DFT results

pristine W(110), reaction HfCpCl3 → Hf(C5H5)Cl2* + Cl* (HfCpCl3 = trichloro(cyclopentadienyl)hafnium) at a full inhibitor layer of acetylacetone (enol) (bound by Hacac → C5H7O2* + ½ H2; 2.7 per nm²), simulation cell cross-section 1.48 nm² by r2SCAN+rVV10 (remark: not checked against measurements) -> reaction energy with the products still adsorbed, referenced to the separated reactants 1.02 eV
S diffusion along the coincidence interface of Cu(111) with β-Si3N4(0001), domain-matched at 9:1 surface unit cells, 0° twist, Si₃N₄ carrying strains of -0.3% and -0.3% by RPBE (remark: the same calculation in r2SCAN missed its lab check; an idealized interface) -> migration energy of the S–vacancy pair on Cu sites along [1̄01] 1.73 eV, migration energy of the S–vacancy pair on Cu sites along [12̄1] 1.73 eV
a-SiO₂ slab with 4.1 surface OH per nm², reaction O-H* + Mo(PhEt)2 → O-Mo(PhEt)(PhEt·H)* (Mo(PhEt)2 = bis(ethylbenzene)molybdenum), simulation cell cross-section 1.45 nm² by HSE06-D3(BJ)//r2SCAN+rVV10 (remark: not checked against measurements; one patch of a glass that a learned potential made; the slab has a lower form) -> reaction energy before product desorption, relative to the separated reactants, with the surface annealed -1.05 eV
the gas-phase ion-pair formation e⁻ + TiHCl3 → TiCl3⁺ + H⁻ + e⁻ by r2SCAN-D4//ωB97X-D3(BJ) (remark: not checked against measurements) -> thermochemical reaction threshold ΔE(0 K) 10.25 eV
the gas-phase reaction WCl5(NHMe) → WCl5 + NHMe by CCSD(T)//PBE0-D3(BJ) (remark: not checked against measurements; spin-orbit coupling is treated only roughly) -> ΔH_diss(298 K) of the bond 224.8 kJ mol⁻¹
RhZn [No. 221] by optB88-vdW//rev-vdW-DF2 (remark: not checked against measurements) -> ΔH_f(298 K), harmonic approximation -0.378 eV per atom
a-Si₃N₄ with an areal density of 4.3 per nm² for NH₂ and 4.3 per nm² for NH, octylphosphonic acid adsorbed, simulation cell cross-section 2.33 nm² by transition-state theory on ωB97M-V//r2SCAN+rVV10 (remark: not checked against measurements; one patch of a glass that a learned potential made; the slab has a lower form) -> Arrhenius activation energy of molecular desorption at 250 °C 1.81 eV, log10(k_des/s⁻¹) for molecular desorption at 150 °C 0.5, log10(k_des/s⁻¹) for molecular desorption at 250 °C 4.6, log10(k_des/s⁻¹) for molecular desorption at 350 °C 7.4, log10(k_des/s⁻¹) for molecular desorption at 450 °C 9.4
Al(CH₃)Br(a) → AlBr(a) + CH₃(a) at the Al-terminated Al₃Ti(110) surface by r2SCAN+rVV10//rev-vdW-DF2 (remark: this method puts whole depositions too far uphill) -> reaction energy for separately adsorbed reactants and products 0.56 eV
saddle point for the gas-phase WBr₅ + SiH₄ → W(SiH₃)Br₄ + HBr silylation reaction, reaction path with 2S+1 = 2 by ωB97X-D3(BJ) (remark: a structure keeps a stray imaginary mode) -> imaginary frequency magnitude 364 1/cm, sum of Hirshfeld atomic charges Σq over the fragment from reactant 1 -0.02 e, fragment spin population of reactant 1 1.03
wurtzite-type GaN with yttrium substituted on 4.17% of the cation sites, zero external stress, single Ga₄₆Y₂N₄₈ SQS cell, lowest-lying free (unconstrained) switching path found, 48-f.u. cell by HSE06 on r2SCAN+rVV10 geometries (remark: not checked against measurements) -> energy barrier to polarisation reversal, ΔE_b 102.0 meV per formula unit
vacuum-separated HfO₂ (110) slab containing 7 cation planes and constructed from the tetragonal structure (space group P42/nmc), orientation given in the axes of a 3.6 × 3.6 × 5.2 Å cell, both faces clean, constrained to its original symmetry by r2SCAN+rVV10 (remark: not checked against measurements; keeps its phase only while its symmetry is held) -> layer-resolved ECoN averaged over both slab faces, cation layer 1 from the surface 4.9, layer-resolved ECoN averaged over both slab faces, cation layer 2 from the surface 6.3, layer-resolved ECoN averaged over both slab faces, cation layer 3 from the surface 6.6, layer-resolved ECoN averaged over both slab faces, cation layer 4 from the surface 6.6
HfOsGe [P-62m], r2SCAN structure by HSE06 + Boltzmann transport with a constant mean free path (remark: the same calculation in r2SCAN missed its lab check; so anisotropic that a polycrystal's value can lie far from the mean) -> Hall carrier density at 295 K from the absolute value of the average Hall coefficient 0.633 ×10²² cm⁻³, carrier Hall mobility normalised to a mean free path of 1 nm at 295 K 5.95 cm²/Vs
gas-phase dissociation RhCp(C2H4)(CO)⁺ → RhCp(C2H4)⁺ + CO by ωB97M-V//ωB97X-D3(BJ) (remark: not checked against measurements; far from the other functionals) -> dissociation energy (T = 0 K) 1.48 eV
CoSi₂ [No. 225], unsupported Ø 1.32 nm nanowire with [110] axial orientation, made, Co₁₄Si₂₇ per period, 41 atoms in total by DFT (r2SCAN) (remark: not checked against measurements; magnetic here, unlike the bulk, perhaps spuriously) -> formation energy per atom relative to the bulk compound at 0 K (chemical potential of excess atoms taken from cobalt metal) 0.474 eV per atom, nominal-area surface energy γ (0 K, excess atoms at the chemical potential of bulk Co metal) 2.00 J m⁻²
the gas-phase dissociation GeCl2(PMe3) → GeCl(PMe3) + Cl by r2SCAN-D4//ωB97X-D3(BJ) (remark: not checked against measurements) -> bond dissociation energy at 0 K 3.95 eV
zinc-doped TiO₂ anatase (1 Zn in place of titanium and 1 vacant oxygen site in 8 formula units), lowest-energy configuration found, zero stress, space group Cm, ideal anatase axes with a ≤ b by PBEsol on r2SCAN+rVV10 geometries (remark: this method missed its lab check) -> ε_∞ along a 6.18, high-frequency relative permittivity ε_∞ in the b direction 5.35, ε_∞ along c 5.65
amorphous oxide with a metal composition of In:Ga:Zn = 2:1:2, In atom (bonded to 6 O; 3.71 Å from the defect) at an O vacancy holding one H (charge +1; as H on metal; the missing O was bonded to 2 In and 2 Zn; nearest metals In at 2.1 Å, In at 2.3 Å, Zn at 2.5 Å, Zn at 3.1 Å and In at 3.7 Å) by DFT (r2SCAN) (remark: not checked against measurements; a learned potential made the glass; without the cell's charged background, about 0.2 eV higher per unit of positive charge; with the core hole its sign may differ) -> In 1s binding energy shift in the initial-state approximation, relative to the In mean in the pristine film 0.16 eV, initial-state ΔBE(In 1s) vs. the same atom without the defect 0.17 eV
amorphous gallium-zinc oxide (1:5 Ga:Zn), Zn atom (bonded to 3 O; 3.89 Å from the defect) at an O vacancy (charge +2; the missing O was bonded to 4 Zn; nearest metals Zn at 1.9 Å, Zn at 2.4 Å, Zn at 2.7 Å, Zn at 2.8 Å and Ga at 3.1 Å) by DFT (r2SCAN) (remark: such values missed their lab check; a learned potential made the glass; includes a lasting rearrangement of the glass) -> ⁶⁷Zn quadrupolar coupling constant C_Q 52.7 MHz, quadrupole asymmetry parameter η 0.45
Ru [P63/mmc], Pb on Ru's site at the coherent twin boundary on (10-11) by RPBE on r2SCAN geometries (remark: not checked against measurements) -> E_seg at the tighter in-plane site of the fault, negative for binding -0.077 eV, segregation energy at the lowest-energy site near the fault (negative = bound) -0.298 eV
thermal ALD of CuAl2 on Al-terminated θ-CuAl2(001) from Cu(hfac)(vtms), then Al(C2H5)3, doses: 10 Pa for 2 s then 100 Pa for 10 s, with 5 s purges, hfac: hexafluoroacetylacetonate, vtms: vinyltrimethylsilane, SiC5H12 by a mean-field microkinetic model on optB88-vdW//rev-vdW-DF2 (worse than guessing on published processes) (remark: this model missed its lab check; the model has no sink for the precursor's carbon, so any that stays limits growth; saturation is unsure, as dense layers rebuild the surface; no growth of CuAl2, with solid Al2O3 favoured; that may be false, as this functional puts deposition too far uphill) -> net Al gain per ALD cycle at a substrate temperature of 100 °C 0.00 atoms/nm², net Cu gain per ALD cycle at a substrate temperature of 100 °C 0.00 atoms/nm², net Al gain per ALD cycle at a substrate temperature of 200 °C 0.00 atoms/nm², net Cu gain per ALD cycle at a substrate temperature of 200 °C 0.00 atoms/nm²
a-Ta₂O₅ slab with 4.7 surface OH per nm², reaction O-H* + Hf(NMe2)4 → O-Hf(NMe2)3* + HNMe2 (Hf(NMe2)4 = tetrakis(dimethylamido)hafnium) at a full inhibitor layer of trimethoxy(propyl)silane (bound by Si(nPr)(OMe)3 + H* → SiC5H13O2* + CH4O; 1.6 per nm²), less one molecule per cell,, simulation cell cross-section 1.27 nm² by r2SCAN+rVV10 (remark: not checked against measurements; one patch of a glass that a learned potential made; the slab has a lower form) -> reaction energy with the products still adsorbed, referenced to the separated reactants -2.79 eV, E(separated products) − E(separated reactants) -1.80 eV
Sn-doped 4H-SiC (P6₃mc, 1.3×10²¹ cm⁻³, 2.78% of C sites substituted), neutral dopant in a periodic supercell, hexagonal site with 4 Si neighbors, undoped r2SCAN lattice parameters, 3m site symmetry, without SOC by LAK on r2SCAN geometries (remark: not checked against measurements; another form is close in energy, and other methods may prefer it; the valence band edge is ill-defined) -> calculated mean energy of the third-lowest impurity band in the gap (above the valence band edge) 1.14 eV, calculated bottom of the third-lowest impurity band in the gap (above the valence band edge) 0.790 eV, calculated top of the third-lowest impurity band in the gap (above the valence band edge) 1.42 eV, filling of the third-lowest impurity band in the gap 100 %, share on Sn of the third-lowest impurity band in the gap 34 %, share on Sn's neighbors of the third-lowest impurity band in the gap 21 %
vacancy-compensated Nd-doped Pca2₁ HfO₂, Nd on 12.5% of cation sites and vacancies on 3.12% of O sites, stress-free, Hf₂₈Nd₄O₆₂ SQS supercell, one configuration by DFT (r2SCAN) (remark: not checked against measurements; the polar phase is strongly distorted) -> cell length a 5.251 Å, b-axis lattice constant 5.103 Å, unit-cell edge c 5.156 Å
Σ27 (552)[1-10] symmetric tilt grain boundary in bcc Fe by DFT (r2SCAN) (remark: not checked against measurements; r2SCAN probably overstates its magnetism) -> ideal fracture energy referenced to plain, relaxed crystal surfaces 3.90 J m⁻²
amorphous AlOF (a-AlOF), reaction Al(C2H5)3* → Al vacancy + Al(C2H5)3(g) at a top Al atom (originally bonded to 4 F and 2 O), 1.39 nm² cell of a rebuilt version of the surface by r2SCAN+rVV10 (remark: not checked against measurements; a state may be metastable; one site of one small amorphous model) -> energy required for desorption of the etch product 2.01 eV
amorphous oxide with a metal composition of In:Ga:Zn = 1:2:1, O atom (of a hydroxyl; neighbours Zn at 2.03 Å (which has 4 O), Zn at 2.05 Å (4 O), Zn at 2.17 Å (3 O); H at 0.966 Å; 0.97 Å from the defect) at an O vacancy holding two H (charge +2; as one H on metal and a hydroxyl; the missing O was bonded to 1 In, 2 Ga and 1 Zn; nearest metals Zn at 1.8 Å, In at 2.0 Å, Ga at 2.4 Å, Ga at 2.8 Å and Ga at 3.2 Å) by DFT (r2SCAN) (remark: such values missed their lab check; a learned potential made the glass; includes a lasting rearrangement of the glass) -> ¹⁷O C_Q -6.78 MHz, quadrupole asymmetry parameter η 0.27
ZnInGaO4 [R3m], Be on Ga's site, ordered model, charge -1, no free-carrier scattering, averaged over directions by PBEsol (partly with r2SCAN force constants) + T-matrix and Boltzmann transport (remark: the same calculation in r2SCAN missed its lab check on dopants that give free carriers; the defect's scattering is probably a little low; the real, disordered material conducts heat much less well) -> defect concentration giving Δκ_L/κ_L,0 = −10% at 300 K 5.9e+19 per cm³
TiSi [Pnma], Si vacancy by PBEsol + transition-state theory with r2SCAN vibrations (remark: the same calculation in r2SCAN missed its lab check on diffusion in compounds) -> base-10 logarithm of the c-axis defect diffusivity in cm²/s at 300 °C -25.6
Al3≡N• dangling bond near the Al₂O₃/Al₀.₂₅Ga₀.₇₅N(0001) interface, at a depth of 1.3 Å in Al₀.₂₅Ga₀.₇₅N, measured from interface 2 between its N face (0001̄) and Al₂O₃ by hybrid DFT (HSE06) (remark: one site in one model; this method missed its lab check) -> one third of the trace of the 14N hyperfine tensor A, atom with the most spin, charge state 0 25.3 MHz
free-standing fluorite (Fm-3m) CeO₂(110) slab with 8 cation layers, clean film held at -2% biaxial lattice strain by PBEsol on r2SCAN+rVV10 geometries (remark: not checked against measurements) -> surface energy γ (mean of both faces, relative to the equally strained crystal) 1.14 J m⁻², energy relative to the bulk cubic (fluorite, Fm-3m) phase without strain 372.4 meV per cation, energy of the equally strained crystal that it was cut from relative to the bulk cubic (fluorite, Fm-3m) phase without strain 16.1 meV per cation, vacuum-level difference ΔE_vac between the two sides (absolute value) 0.00 eV
layered hexagonal (held flat) AlN with B on 25% of the cation sites, with the dopants filling adjacent basal planes in turn, stress-free, Al36B12N48 cell by DFT-PBEsol (remark: not checked against measurements) -> cell length a 3.286 Å, unit-cell edge c 4.041 Å
zinc-blende AsGa [No. 216], Pᵢ by hybrid DFT (HSE06) (remark: a lower state may be missing; spin-orbit coupling matters here, and is left out; a charge may not be stable; this method missed its lab check) -> (+1/0) defect level above the top of the valence band 0.94 eV, (+1/0) defect level below the bottom of the conduction band 0.42 eV, (0/-1) defect level above the top of the valence band 0.99 eV, (0/-1) defect level below the bottom of the conduction band 0.36 eV